DFT results

## reaction CH₂CHCHCHO* + O* → CH₂CHCHCO* + OH* on the Ru(0001) surface
rev-vdW-DF2 results
remark: this method missed its lab check
activation energy relative to the separately adsorbed reactants: 1.42 eV

## the reaction Mo(N(CH3)2)2* + O* → Mo(CH3NCH2)(N(CH3)2)* + OH* on Mo(321)
rev-vdW-DF2 results
remark: this method missed its lab check
activation energy relative to the separately adsorbed reactants: 1.14 eV

## reaction (CH₃)₃CN* + O* → CH₃C(CH₂)(CH₃)N* + OH* on the W(110) surface
r2SCAN+rVV10//rev-vdW-DF2 results
remark: the same calculation in rev-vdW-DF2 missed its lab check
activation energy relative to the separately adsorbed reactants: 1.66 eV

## reaction Ir(CH2CHCHCH2)(Cp)* + O* → Ir(Cp)* + CH2CHCH(CH2)O* on Ir(111)
r2SCAN+rVV10//rev-vdW-DF2 results
remark: the same calculation in rev-vdW-DF2 missed its lab check; the path may rise further; only an estimate, as no saddle converged
activation energy relative to the separately adsorbed reactants: 0.93 eV

## reaction Co(tmeda)Cl2* + SiI3* → Co(tmeda)Cl* + SiClI3* on Si-terminated CoSi2(111), tmeda: tetramethylethylenediamine
r2SCAN+rVV10//rev-vdW-DF2 results
remark: the same calculation in rev-vdW-DF2 missed its lab check; close to its periodic image, so may depend on the cell's size; the path may rise further; the barrier may be far too high, as the path may not begin at the reactant's lowest pose; only an estimate, as no saddle converged
activation energy relative to the separately adsorbed reactants: 1.58 eV

## reaction Rh(CH₃)(CO)₂* + H* → Rh(CO)₂* + CH₄* on the Rh(211) surface
RPBE//rev-vdW-DF2 results
activation energy relative to the separately adsorbed reactants: 0.56 eV

## reaction TiNF* + H* → TiN* + HF* on N/Ti-terminated TiN(100)
r2SCAN+rVV10//rev-vdW-DF2 results
remark: the same calculation in rev-vdW-DF2 missed its lab check; freeing the products takes more than this barrier; a reactant or product has no intact minimum
activation energy relative to the separately adsorbed reactants: 2.26 eV

## reaction Co(C₂H₅)Cl* + H* → CoCl* + C₂H₆* on the Co(0001) surface
rev-vdW-DF2 results
remark: this method missed its lab check; the saddle is only one stage's, and another may be higher; DFT didn't follow the whole path
activation energy relative to the separately adsorbed reactants: 0.71 eV

## the reaction Al(C2H5)* + H* → Al* + C2H6* on Al-terminated θ-CuAl2(001)
r2SCAN+rVV10//rev-vdW-DF2 results
remark: the same calculation in rev-vdW-DF2 missed its lab check; a lower minimum lies just before the saddle
activation energy relative to the separately adsorbed reactants: 1.45 eV

## reaction of adsorbed SiBr with adsorbed H to give adsorbed HBr and adsorbed Si on the Si-terminated (112) surface of tetragonal MoSi₂
RPBE//rev-vdW-DF2 results
remark: the surface itself rearranges
activation energy relative to the separately adsorbed reactants: 1.28 eV

## reaction CH₃CH* + O* → CH₃C* + OH* on the Cu(111) surface
r2SCAN+rVV10//rev-vdW-DF2 results
remark: the same calculation in rev-vdW-DF2 missed its lab check
activation energy relative to the separately adsorbed reactants: 1.01 eV

## conversion of adsorbed Al(C₂H₅)₂ and adsorbed TaF₅ into adsorbed Al(C₂H₅)₂F and adsorbed TaF₄ on Al-terminated Al₃Ta(110)
rev-vdW-DF2 results
remark: this method missed its lab check; the top lies below the separated reactants or products
activation energy relative to the separately adsorbed reactants: -0.01 eV

## reaction Ru(acac)2* + H* → Ru(acac)* + Hacac* on Ru/Si-terminated CsCl-type RuSi(110), Hacac: acetylacetone (enol), acac: acetylacetonate
RPBE//rev-vdW-DF2 results
remark: the surface itself rearranges; the barrier may be too low, as DFT didn't follow the whole path; DFT didn't follow the whole path
activation energy relative to the separately adsorbed reactants: 0.97 eV

## surface step AlH₃* + ScI₃* → AlH₃I* + ScI₂* on the Al/Sc-terminated (111) face of Al₃Sc
RPBE//rev-vdW-DF2 results
remark: the barrier may be too low, as DFT didn't follow the whole path
activation energy relative to the separately adsorbed reactants: 1.28 eV

## reaction TiI4* + SiCl3* → TiI3* + SiCl3I* on Si-terminated TiSi(210) (axes b < c < a)
RPBE//rev-vdW-DF2 results
remark: close to its periodic image, so may depend on the cell's size; a lower path, on which other bonds change too, may exist; a much lower path may exist
activation energy relative to the separately adsorbed reactants: 2.15 eV

## reaction of adsorbed SiCl with adsorbed H to give adsorbed HCl and adsorbed Si on the Si-terminated (112) surface of tetragonal WSi₂
rev-vdW-DF2 results
remark: this method missed its lab check
activation energy relative to the separately adsorbed reactants: 1.53 eV

## conversion of adsorbed MoF₅ and adsorbed SiI₃ into adsorbed MoF₄ and adsorbed SiFI₃ on Si-terminated Mo₃Si(110)
rev-vdW-DF2 results
remark: this method missed its lab check
activation energy relative to the separately adsorbed reactants: 1.26 eV

## reaction of adsorbed Al(CH₃) with adsorbed H to give adsorbed Al and adsorbed CH₄ on the Al/Ni-terminated (110) surface of NiAl
r2SCAN+rVV10//rev-vdW-DF2 results
remark: the same calculation in rev-vdW-DF2 missed its lab check
activation energy relative to the separately adsorbed reactants: 2.02 eV

## surface reaction H₂O(ads) + I(ads) → HI(ads) + OH(ads) on Ni-terminated δ-Ni₂Si(100) in the b < a < c setting
rev-vdW-DF2 results
remark: this method missed its lab check
activation energy relative to the separately adsorbed reactants: 1.28 eV

## β-Mo₂N(001) surface reaction MoNF₄(ad) + H(ad) → MoNF₃(ad) + HF(ad) (Mo/N termination)
RPBE//rev-vdW-DF2 results
activation energy relative to the separately adsorbed reactants: 1.48 eV

## reaction Rh(C2H4)2(Cp)* + H* → Rh(C2H4)2* + CpH* on Si-terminated MnP-type RhSi(011) (axes b < a < c)
RPBE//rev-vdW-DF2 results
remark: DFT didn't follow the whole path
activation energy relative to the separately adsorbed reactants: 1.27 eV

## reaction Ta(N(CH3)2)* + H* → Ta* + HN(CH3)2* on Si-terminated TaSi2(10-12)
rev-vdW-DF2 results
remark: this method missed its lab check; the saddle is only one stage's, and another may be higher; DFT didn't follow the whole path
activation energy relative to the separately adsorbed reactants: 1.88 eV

## NH₃* + F* -> NH₂* + HF* on Ni/Si-terminated NiSi (111)
RPBE//rev-vdW-DF2 results
remark: the top lies below the separated reactants or products
activation energy relative to the separately adsorbed reactants: 1.45 eV

## the reaction Al(CH3)2Cl* + CoCl2* → Al(CH3)2Cl2* + CoCl* on Al/Co-terminated CoAl(110)
r2SCAN+rVV10//rev-vdW-DF2 results
remark: the same calculation in rev-vdW-DF2 missed its lab check; the energy of spin polarization is rev-vdW-DF2's; close to its periodic image, so may depend on the cell's size; may be too high, as its change with spin is borrowed; only an estimate, as no saddle converged; the slab's lower magnetic state isn't used
activation energy relative to the separately adsorbed reactants: 0.40 eV